Computed values

[GGA-PBEsol] monoclinic FeCo4Ir7 (space group P2/m): calculated band gap = 0.0 eV
[r2SCAN meta-GGA] orthorhombic TeSe (space group P2_12_12_1), (0 0 1)-oriented surface, 11.2 Å film: ionization potential = 4.8 eV
[HSE06 hybrid DFT] Ti3Pt (space group Pm-3n): calculated band gap = 0.0 eV [measured: band gap = 0 eV (A15, a metal, no gap)]
[ωB97X] monoclinic ordered Cd0.25Hg0.25Zn0.5Se0.875S0.125 (space group Pm) (remark: doubtful: it includes the strain energy of another functional's geometry): energy of mixing from CdHgZn2S4 and CdHgZn2Se4 in the R3m structure = -5.025 meV/atom
[GGA-PBEsol] orthorhombic MoAu5 (space group Amm2): density of states within about 0.4 eV of the Fermi level = 0.617 states/eV per atom, spin polarisation near the Fermi level = 11.62 %, largest spin moment on one atom = 0.692 μB
[r2SCAN meta-GGA] rhombohedral MgGd3O (space group R-3m), copper on the magnesium site (Cu_Mg), 1 in 6: substitution energy = 0.7 eV
[GGA-PBEsol] rhombohedral SrLaAsS (space group R3m): hole mass (harmonic mean over directions) = 0.516 m_e, shear modulus (Hill average) = 36.29 GPa, Young's modulus (Hill average) = 90.14 GPa, elastic constant C11 = 107.7 GPa, elastic constant C12 = 32.15 GPa
[HSE06 hybrid DFT] tetragonal ordered PbS0.5Se0.5 (space group P4/nmm), neutral antisite selenium on the sulfur sublattice (Se_S), 32-atom cell, from the pure elements (remark: doubtful: it includes the strain energy of another functional's geometry): defect formation energy = -0.1 eV
[MEAM (force field)] rhombohedral MnFeNi2 (space group R3m), (11-20)-oriented surface, 7.3 Å film: surface energy = 1.9 J/m²
[r2SCAN meta-GGA] orthorhombic Pb3O4 (space group Pbam), (1 0 0)-oriented surface, 13.6 Å film: electron affinity = 4.7 eV
[MACE-MPA-0 (machine-learned potential)] HfGeN2O (space group Cc): energy of formation = -1.3 eV per atom
[r²SCAN+rVV10] orthorhombic La2Fe2CoPtB4 (space group C222): volume = 14 Å³ per atom
[BEEF-vdW] tetragonal ordered SrMg2Sn0.5Ge1.5 (space group P-4m2), neutral vacant magnesium site (Va_Mg) (site 3 of 3), 30-atom cell, from the pure elements (remark: doubtful: it includes the strain energy of another functional's geometry): defect formation energy = 0.3 eV
[HSEsol] hexagonal Y3NiCu2Al3 (space group P-62m), (10-10)-oriented surface, 12.0 Å film: work function = 3.0 eV
[GGA-PBEsol] rhombohedral Hf2Cr3Al (space group R-3m): density of states within about 0.4 eV of the Fermi level = 1.085 states/eV per atom
[DFT-LDA] monoclinic SnSi5Ge6 (space group P2), antimony on the germanium site (Sb_Ge) (next to 3 Si and 1 Sn), 1 in 12 (remark: doubtful: it includes the strain energy of another functional's geometry): substitution energy = 0.9 eV
[optB86b-vdW] monoclinic Hf10VSnSb4 (space group C2), tantalum on the hafnium site (Ta_Hf) (6-fold site), 1 in 20: density of states within about 0.4 eV of the Fermi level = 0.809 states/eV per atom
[HSE06 hybrid DFT] monoclinic ordered CdSnP0.5As1.5 (space group C2), zinc on the cadmium site (Zn_Cd), 1 in 8: calculated widest gap near the Fermi level = 0.519 eV, calculated gap between filled and empty levels = 0.519 eV
[HSEsol] monoclinic NiWO4 (space group P2_1/c), (0 0 1)-oriented surface, 5.0 Å film: net moment = 0.3 μB per atom
[r2SCAN meta-GGA] BaCaPt2Ga2 (space group P-3m1), neutral Ca vacancy, 24-atom cell: density of states within about 0.4 eV of the Fermi level = 0.544 states/eV per atom
[DFT-LDA] tetragonal Sr2Ca2SbBiO (space group I4mm), (1 0 0)-oriented surface, 4.8 Å film (remark: doubtful: it includes the strain energy of another functional's geometry): surface energy = 0.9 J/m²
[r2SCAN meta-GGA] Mo2C (space group P-31m), Hf substituting for Mo, 1 in 18: lattice constant a = 5.225 Å, lattice constant c = 4.793 Å, mean distance from the doped site to its 3 nearest neighbours = 2.201 Å, change in volume per atom = 1.273 %
[GGA-PBEsol] LiNbO3-type ZnSnO3 (space group R3c), Ru substituting for Zn, 1 in 8: substitution energy = 3.0 eV
[r2SCAN meta-GGA] trigonal Mg2Cd4S3Se3 (space group P3m1), neutral oxygen interstitial (O_i), 36-atom cell, from the pure elements: defect formation energy = -0.4 eV
[DFT-LDA] monoclinic LaTeO4F (space group C2/m), (1 1 0)-oriented surface, 11.8 Å film: ionization potential = 8.9 eV
[N12] trigonal RbCdInCl6 (space group P312), (11-20)-oriented surface, 13.3 Å film: ionization potential = 7.2 eV
[rVV10] rhombohedral Ga2S2Te (space group R-3m), isolated sheet, 2 layers: cleavage energy = 0.4 J/m²
[GGA-PBEsol] Cs3RbK2Sb2 (space group P3m1), Ba substituting for K (site 1 of 2), 1 in 8 (remark: doubtful: the moment doesn't fit the electron count, so bands are partly filled on this k-mesh): net spin moment of the cell = 0.750 μB, largest spin moment on one atom = 0.117 μB
[r2SCAN meta-GGA] Ti3In2, (10-11) thin film, about 8 Å thick ({411} on the underlying cubic axes), with Al for the outermost In: calculated band gap = 0.0 eV
[r2SCAN meta-GGA] trigonal Co3Cu4Al (space group P3m1), manganese on the copper site (Mn_Cu) (site 3 of 4), 6.25% Mn: density of states within about 0.4 eV of the Fermi level = 0.514 states/eV per atom, spin polarisation near the Fermi level = -48.95 %, net spin moment of the cell = 25.55 μB, largest spin moment on one atom = 3.759 μB
[r2SCAN meta-GGA] D019 WIr3 (space group P63/mmc), (10-10) surface, 14.3 Å film: surface energy = 3.2 J/m²
[r2SCAN meta-GGA] Sc3RuCoGa4 (space group P3), neutral Co interstitial, 27-atom cell: density of states within about 0.4 eV of the Fermi level = 0.511 states/eV per atom